Formula & Symmetry & Theory & 5d-projected electron count per Ir site in the occupied bands & Occupied Ir 5d band centre relative to EF [eV] & 5s-projected electron count per Sn site in the occupied bands & Occupied Sn 5s band centre relative to EF [eV] & 5p-projected electron count per Sn site in the occupied bands & Occupied Sn 5p band centre relative to EF [eV] \\
\hline
SnIr4Sr2As3 & P-4m2 & r²SCAN & 8.1 & -3.01 & 1.4 & -8.24 & 2.7 & -3.96 \\